DFT results

CCSD(T)//ωB97X-D3(BJ) run on gaseous InH2Cl, name: chlorodihydridoindium (remark: not checked against measurements) finished: VIE = 10.77 eV, first adiabatic ionization energy = 10.21 eV, EA_vert = 0.45 eV, EA_ad = 1.05 eV, vertical detachment energy of the anion = 1.93 eV